Computed values

compound, symmetry, case, method, remark, result
tetragonal TaLiNaCsS4, "I-4, no. 82", -, PBEsol, -, cell volume per atom 26.9 Å³ per atom
monoclinic Ca6SeS4, "C2/m, no. 12", -, r2SCAN, doubtful, harmonic mean of the directional hole effective masses 1.857 m₀
trigonal TaAl2C3, "P-3m1, no. 164", "+2% biaxial strain parallel to (10-10), zero out-of-plane strain", MACE-MPA-0 (machine-learned potential), without LO-TO splitting, ω_max(Γ) 576 cm-1
tetragonal ordered Mg0.4Cd0.4Zn0.2Te, "I-4m2, no. 119", -, PBEsol, -, second-order elastic constant C13 34.56 GPa; second-order elastic constant C33 52.66 GPa; second-order elastic constant C44 18.82 GPa; isotropic Poisson ratio (VRH) 0.344; isotropic aggregate VP 3.454 km s⁻¹; transverse sound velocity vt of the polycrystalline aggregate 1.686 km s⁻¹
orthorhombic AlPt2CaSr, "Imm2, no. 44", -, PBEsol, -, cell volume per atom 22.0 Å³ per atom
monoclinic ordered Mg1.5Zn0.5SiO4, "Cm, no. 8", +3% strain applied along the [001] axis, MACE-MPA-0 (machine-learned potential), -, lowest optical-branch frequency at the BZ center (negative for an imaginary mode) 72.28 cm-1
monoclinic Ga6Sb3Se2S, "C2/m, no. 12", -, PBEsol, -, E_f -0.16 eV per atom
rhombohedral AlVO3, "R-3, no. 148", -, r2SCAN, -, lowest optical-branch frequency at the BZ center (negative for an imaginary mode) 245.2 cm-1
hexagonal Al3Ti4, "P6/mmm, no. 191", +4.5% [1-100]/[0001] shear strain, HSE06, -, computed energy gap 0.00 eV
Co2AuCu, P4/mmm, -, PET-OMat-S (machine-learned potential), -, Hill-averaged shear modulus GH 56.86 GPa; E_Hill 153.2 GPa; second-order elastic constant C11 214.0 GPa; second-order elastic constant C12 163.2 GPa; second-order elastic constant C13 136.9 GPa; second-order elastic constant C33 208.3 GPa
cubic PdRuP, "F-43m, no. 216", -, r2SCAN+SOC, -, cell volume per atom 14.3 Å³ per atom
tetragonal In4NPAs2, "P-4m2, no. 115", -, PBEsol, without LO-TO splitting, ω_max(Γ) 380 cm-1
tetragonal GaCaSrSbO6, "I-4, no. 82", -, PBEsol, -, cell volume per atom 11.8 Å³ per atom
Ba3SiO5, I4/mcm, -, r2SCAN+D3(BJ), -, static εr 20.8
rhombohedral Lu2NS, "R3m, no. 160", -, HSE06, -, E_f -1.88 eV per atom
trigonal NbTaSrCaBa2O9, "P3m1, no. 156", -, r2SCAN, doubtful: the cell and its end members may not have kept one structure, ΔE_mix vs. P3m1 Ba3SrTaNbO9 and P3m1 Ca3SrTaNbO9 17.4 meV/atom